First-principles data

- MgMn6Ga6 (P6/mmm): MACE-MPA-0 (machine-learned potential) softest optical mode frequency at q = 0 (negative if unstable) 58.23 1/cm
- Cu5Ni5La2 (Amm2, no. 38): PET-OMat-S (machine-learned potential) softest optical mode frequency at q = 0 (negative if unstable) 74.29 1/cm